First-principles data

According to revPBE, a neutral Cd vacancy (site 2 of 2) in CdZn2O3 (P3m1) (36-atom cell) (remark: doubtful: the moment doesn't fit the electron count, so bands are partly filled on this k-mesh) has a total spin moment per cell of 1.777 Bohr magnetons and a largest atomic spin magnetic moment of 0.420 Bohr magnetons.
At the PBEsol level, the (100) surface of CrNbO4 (I-4m2) (7.7 Å film) shows a γ_surf of 0.81 J m-2.